Computed values

trigonal W<sub>2</sub>MoS<sub>6</sub> (P3m1)
functional: PET-MAD-S 1.6+D3(BJ) (machine-learned potential)
remark: without LO-TO splitting
maximum zone-center phonon frequency (no LO-TO splitting): 443 cm^-1

Al4Ga3As7 (R3m), +2.25% shear strain between [1-100] and [0001]
functional: DFT (LDA)
electron effective mass m*: 0.05 mₑ

tetragonal Ba<sub>2</sub>BiTaO<sub>6</sub> (I4/m), under uniaxial strain of +2.4% in the [001] direction
functional: DFT-r2SCAN
remark: without LO-TO splitting
maximum zone-center phonon frequency (no LO-TO splitting): 764 cm^-1

rhombohedral Ag<sub>3</sub>Cu<sub>2</sub>PdSn<sub>2</sub> (R3m)
functional: DFT-PBEsol
cell volume per atom: 16 Å³ per atom

monoclinic WSiGeO<sub>6</sub> (P2)
functional: MACE-MPA-0 (machine-learned potential)
remark: doubtful: it relaxed to a cell whose proportions differ from the given one's by over 8%
cell volume per atom: 17 Å³ per atom

orthorhombic Zr<sub>4</sub>SiC (Imma), cell parameters taken from Ti<sub>4</sub>SiC
functional: DFT-PBE
mean density of states in a window of roughly ±0.4 eV centred on E<sub>F</sub>: 0.571 states/eV per atom

monoclinic Co<sub>3</sub>NiCu<sub>2</sub> (Cm)
functional: DFT-PBE
cell volume per atom: 11 Å³ per atom

chalcopyrite AgAlTe<sub>2</sub>, (001) biaxial strain, ε = -0.8%
functional: HSE06@PBE
calculated E<sub>gap</sub>: 1.9 eV
expt.: unstrained AgAlTe2 (chalcopyrite, I-42d): band gap = 2.35 eV

GaS, freestanding sheet
functional: DFT-PBEsol
average in-plane Young's modulus Y<sub>2D</sub>: 83.79 N/m

monoclinic TaNbO<sub>4</sub> (P2<sub>1</sub>/c), (010) biaxial strain, ε = -1.5%
functional: DFT-PBE
cell volume per atom: 12 Å³ per atom

tetragonal ZnHgI<sub>4</sub> (P-4m2)
functional: PBE+D3(BJ)
electron effective mass m*: 0.23 mₑ

trigonal Mg<sub>2</sub>Cd<sub>2</sub>HgSe<sub>5</sub> (P3m1)
functional: HSE06@PBE
calculated E<sub>gap</sub>: 1.0 eV